{"formula": "In3NAsSb", "sg": "P3m1", "xc": "PBE", "density of electronic states g(E) within roughly 0.2 eV on either side of the Fermi level [states/eV per atom]": 0.192}
{"formula": "VS2", "sg": "R-3m", "case": "isolated sheet, number of layers: 3", "xc": "LDA", "density of electronic states g(E) within roughly 0.2 eV on either side of the Fermi level [states/eV per atom]": 0.713}
{"formula": "Au", "case": "(111) film, about 9 Å thick, with Mo for the outermost Au", "xc": "PBE", "remark": "doubtful", "density of electronic states g(E) within roughly 0.2 eV on either side of the Fermi level [states/eV per atom]": 0.754}
{"formula": "Ru2Si", "sg": "Pnma", "case": "(001) surface, 14.8 Å film", "xc": "PBEsol", "density of electronic states g(E) within roughly 0.2 eV on either side of the Fermi level [states/eV per atom]": 0.841}
{"formula": "(100)-oriented MnP-type PdSn surface", "case": "12.3 Å thick film", "xc": "PBEsol", "remark": "doubtful", "density of electronic states g(E) within roughly 0.2 eV on either side of the Fermi level [states/eV per atom]": 0.381}
{"formula": "(110)-oriented MnFe surface", "sg": "P4/mmm", "case": "6.9 Å thick film", "xc": "PBE", "remark": "doubtful", "density of electronic states g(E) within roughly 0.2 eV on either side of the Fermi level [states/eV per atom]": 1.744}
{"formula": "ScB2", "case": "(11-20) film, about 11 Å thick, with Hf for the outermost Sc", "xc": "PBEsol", "density of electronic states g(E) within roughly 0.2 eV on either side of the Fermi level [states/eV per atom]": 0.417}
{"formula": "WGeSi", "sg": "I4mm", "xc": "PBEsol", "density of electronic states g(E) within roughly 0.2 eV on either side of the Fermi level [states/eV per atom]": 0.158, "mean carrier speed at the Fermi energy [10⁵ m/s]": 5.020}